First-principles data

Fe3CoNi2Sn6 in Cmmm by PBE -> mean distance from Ni to its 10 nearest neighbours 2.649 Å
PdNi₃Ir₄Ge₃Si₅ in Pm by PBEsol -> mean distance from Ni to its 10 nearest neighbours 2.583 Å, mean distance from Pd to its 10 nearest neighbours 2.635 Å
CoNi3GeSi3 in Pm by PBEsol -> mean distance from Ni to its 10 nearest neighbours 2.492 Å, mean distance from Co to its 10 nearest neighbours 2.462 Å
Ni₃Co₅Ge₅Si₃ in Pm by PBE -> mean distance from Ni to its 10 nearest neighbours 2.548 Å, mean distance from Co to its 10 nearest neighbours 2.546 Å
Pd₂Ni₂GeSi₃ in Pm by PBEsol -> mean distance from Ni to its 10 nearest neighbours 2.577 Å, mean distance from Pd to its 10 nearest neighbours 2.592 Å
Pt₃NiGe₂Si₂ in Pm by PBE -> mean distance from Ni to its 10 nearest neighbours 2.630 Å, mean distance from Pt to its 10 nearest neighbours 2.717 Å